Calculated properties

[LAK on r2SCAN geometries] a-InGaZnO₄ (cooling rate 3 K/ps), Ga atom (bonded to 4 O; 2.72 Å from the defect) at an O vacancy (charge +2; the missing O was bonded to 1 In and 2 Ga; nearest metals Ga at 2.2 Å, In at 2.5 Å, Ga at 2.7 Å, Ga at 3.2 Å and In at 3.7 Å) (remark: such values missed their lab check; a learned potential made the glass; includes a lasting rearrangement of the glass): ⁷¹Ga quadrupole coupling C_Q (eQV_zz/h) = 15.7 MHz
[LAK on r2SCAN geometries] amorphous In-Ga-Zn oxide (In:Ga:Zn = 4:2:3), Ga atom (bonded to 4 O; 3.29 Å from the defect) at an O vacancy holding one H (charge +1; as H on metal; the missing O was bonded to 3 In and 1 Zn; nearest metals In at 2.1 Å, In at 2.3 Å, Zn at 2.3 Å, In at 2.4 Å and Zn at 3.2 Å) (remark: such values missed their lab check; a learned potential made the glass): ⁷¹Ga quadrupole coupling C_Q (eQV_zz/h) = 16.4 MHz
[LAK on r2SCAN geometries] amorphous phase of In-Ga-Zn-O with 1:3:2 cation stoichiometry, Ga atom (bonded to 4 O; 2.90 Å from the defect) at interstitial H (charge -1; as H on metal; nearest metals In at 1.8 Å, Zn at 2.0 Å, In at 2.8 Å, Ga at 2.9 Å and Zn at 3.2 Å) (remark: such values missed their lab check; a learned potential made the glass; usually not the lowest form at this charge): ⁷¹Ga quadrupole coupling C_Q (eQV_zz/h) = 12.3 MHz
[r2SCAN with semicore states] amorphous phase of In-Ga-Zn-O with 3:1:1 cation stoichiometry, Ga atom (bonded to 4 O at 1.81 to 1.87 Å) (the higher in coupling of 2 such), quenched structure 3, no defects (remark: such values missed their lab check; a learned potential made the glass): ⁷¹Ga quadrupole coupling C_Q (eQV_zz/h) = 13.7 MHz
[r2SCAN with semicore states] amorphous In-Ga-Zn oxide (In:Ga:Zn = 1:2:1), Ga atom (bonded to 4 O at 1.82 to 1.95 Å), defect-free, quenched sample 3 (remark: such values missed their lab check; a learned potential made the glass): ⁷¹Ga quadrupole coupling C_Q (eQV_zz/h) = 23.4 MHz
[HSE06 on r2SCAN geometries] am-Ga₂O₃, Ga atom (neighbours O at 1.86, 1.88 and 1.90 Å; H at 1.56 Å; nearest metal Ga at 2.90 Å; 1.56 Å from the defect) at an O vacancy holding two H (charge 0; as two H on metals; the missing O was bonded to 3 Ga; nearest metals Ga at 1.7 Å, Ga at 1.9 Å, Ga at 2.1 Å, Ga at 2.9 Å and Ga at 3.2 Å) (remark: such values missed their lab check; a learned potential made the glass): ⁷¹Ga quadrupole coupling C_Q (eQV_zz/h) = 30.3 MHz, asymmetry parameter of the nuclear quadrupole interaction = 0.09
[LAK on r2SCAN geometries] non-crystalline Ga-Zn oxide of metal composition Ga:Zn = 1:1, Ga atom (neighbours O at 1.83, 1.83 and 1.84 Å; H at 1.63 Å; nearest metal Ga at 2.79 Å; 1.63 Å from the defect) at an O vacancy holding one H (charge +1; as H on metal; the missing O was bonded to 2 Ga and 2 Zn; nearest metals Ga at 1.8 Å, Zn at 2.0 Å, Ga at 2.5 Å, Zn at 2.7 Å and Zn at 2.9 Å) (remark: such values missed their lab check; a learned potential made the glass): ⁷¹Ga quadrupole coupling C_Q (eQV_zz/h) = -16.4 MHz, asymmetry parameter of the nuclear quadrupole interaction = 0.44
[LAK on r2SCAN geometries] amorphous In-Ga-Zn oxide (In:Ga:Zn = 5:1:6), Ga atom (bonded to 4 O; to 5 O without the defect; 3.85 Å from the defect) at an O vacancy (charge 0; the missing O was bonded to 1 In and 3 Zn; nearest metals In at 1.5 Å, Zn at 1.5 Å, Zn at 2.4 Å, Zn at 2.9 Å and In at 3.5 Å) (remark: such values missed their lab check; a learned potential made the glass; it may ionize in a larger cell): ⁷¹Ga quadrupole coupling C_Q (eQV_zz/h) = 23.5 MHz
[LAK on r2SCAN geometries] non-crystalline Ga-Zn oxide of metal composition Ga:Zn = 2:1, Ga atom (bonded to 4 O at 1.83 to 1.87 Å), quenched structure 1, no defects (remark: such values missed their lab check; a learned potential made the glass): ⁷¹Ga quadrupole coupling C_Q (eQV_zz/h) = -15.6 MHz
[HSE06 on r2SCAN geometries] amorphous In-Ga-Zn oxide (In:Ga:Zn = 1:3:6), Ga atom (bonded to 5 O; 3.73 Å from the defect) at an O vacancy holding one H (charge -1; as H on metal; the missing O was bonded to 2 Ga and 2 Zn; nearest metals Ga at 1.3 Å, Zn at 1.8 Å, Zn at 2.0 Å, Zn at 3.1 Å and Ga at 3.6 Å) (remark: such values missed their lab check; a learned potential made the glass; metals trap two of the electrons, and in HSE06 such forms are almost never as stable as charge +1; includes a lasting rearrangement of the glass): ⁷¹Ga quadrupole coupling C_Q (eQV_zz/h) = 8.6 MHz
[r²SCAN] non-crystalline In-Ga oxide of metal composition In:Ga = 3:1, Ga atom (bonded to 5 O; 3.58 Å from the defect) at interstitial H (charge +1; as a hydroxyl; nearest metals In at 2.4 Å, Ga at 2.6 Å, In at 2.7 Å, In at 2.9 Å and Ga at 3.2 Å) (remark: such values missed their lab check; a learned potential made the glass): ⁷¹Ga quadrupole coupling C_Q (eQV_zz/h) = 11.7 MHz, asymmetry parameter of the nuclear quadrupole interaction = 0.45
[LAK on r2SCAN geometries] amorphous phase of In-Ga-Zn-O with 4:1:1 cation stoichiometry, Ga atom (bonded to 5 O at 1.90 to 2.07 Å), quenched structure 4, no defects (remark: such values missed their lab check; a learned potential made the glass): ⁷¹Ga quadrupole coupling C_Q (eQV_zz/h) = -11.6 MHz
[r²SCAN] amorphous Ga-Zn oxide (Ga:Zn = 5:1), Ga atom (bonded to 5 O; to 4 O without the defect; 3.53 Å from the defect) at an O vacancy holding two H (charge 0; as two H on metals; the missing O was bonded to 3 Ga; nearest metals Ga at 1.6 Å, Ga at 2.0 Å, Ga at 2.1 Å, Ga at 3.5 Å and Ga at 3.5 Å) (remark: such values missed their lab check; a learned potential made the glass; the sign means little, as η is near 1): ⁷¹Ga quadrupole coupling C_Q (eQV_zz/h) = 6.1 MHz, asymmetry parameter of the nuclear quadrupole interaction = 0.93
[r2SCAN with semicore states] amorphous phase of In-Ga-Zn-O with 2:1:1 cation stoichiometry, Ga atom (bonded to 4 O at 1.83 to 1.91 Å), quenched structure 4, no defects (remark: such values missed their lab check; a learned potential made the glass): ⁷¹Ga quadrupole coupling C_Q (eQV_zz/h) = 19.4 MHz
[HSE06 on r2SCAN geometries] non-crystalline In-Ga oxide of metal composition In:Ga = 1:1, Ga atom (bonded to 4 O; 2.99 Å from the defect) at an O vacancy holding one H (charge +1; as H on metal; the missing O was bonded to 3 In and 1 Ga; nearest metals Ga at 1.8 Å, In at 2.3 Å, In at 2.4 Å, Ga at 3.2 Å and In at 3.3 Å) (remark: such values missed their lab check; a learned potential made the glass): ⁷¹Ga quadrupole coupling C_Q (eQV_zz/h) = 10.4 MHz
[HSE06 on r2SCAN geometries] amorphous phase of In-Ga-Zn-O with 2:3:1 cation stoichiometry, Ga atom (bonded to 4 O; 3.07 Å from the defect) at interstitial H (charge +1; as a hydroxyl; nearest metals Ga at 2.4 Å, In at 2.6 Å, In at 2.9 Å, Zn at 3.0 Å and Ga at 3.1 Å) (remark: such values missed their lab check; a learned potential made the glass; includes a lasting rearrangement of the glass): ⁷¹Ga quadrupole coupling C_Q (eQV_zz/h) = -16.3 MHz
[r²SCAN] amorphous phase of In-Ga-Zn-O with 2:2:1 cation stoichiometry, Ga atom (bonded to 4 O; 3.58 Å from the defect) at interstitial H (charge +1; as a hydroxyl; nearest metals Ga at 2.4 Å, In at 2.5 Å, Ga at 2.5 Å, Zn at 2.6 Å and Ga at 2.9 Å) (remark: such values missed their lab check; a learned potential made the glass): ⁷¹Ga quadrupole coupling C_Q (eQV_zz/h) = 17.2 MHz, asymmetry parameter of the nuclear quadrupole interaction = 0.71